{"formula": "hydrogenated amorphous silicon-carbon alloy (a-SiC:H) with 42 at.% H (model composition Si40C44H60)", "case": "reaction Si-CH3 + H2S → Si-SH + CH4 of one molecule with one Si-CH3 bond, at one 1.89 Å bond picked for a low product, with the attacked Si bonded to 4 C, and the leaving C to 3 H and 1 Si at angles of 104°, 109° and 122° to the bond, in the product", "xc": "r2SCAN+rVV10", "remark": "the glass is a bond-switching model", "separation between the Si under attack and the incoming molecule's S [angstrom]": 2.19}